| crystal | space group | case | method | remark | substitution energy [eV] |
|---|---|---|---|---|---|
| MoN | P63/mmc | vanadium incorporated on the Mo sublattice (site 1 of 2), 1/16 substitution | DFT (PBE) | doubtful: it includes the strain energy of another functional's geometry | -1.8 |
| Na3Ag2Cl5 | C2/m | Li substituting for Na (site 1 of 2), 1 in 9 | PET-OMAD-S (machine-learned potential) | - | 0.0 |
| rock-salt LaAs | Fm-3m | Zr substituting for La, 1 in 27 | PET-MAD-S 1.6 (machine-learned potential) | - | 1.4 |
| NbMo3Se8 | Pmm2 | Cl incorporated on the Se sublattice (site 3 of 4), 1/16 substitution | PET-OMAD-S (machine-learned potential) | doubtful: it includes the strain energy of another functional's geometry | 0.4 |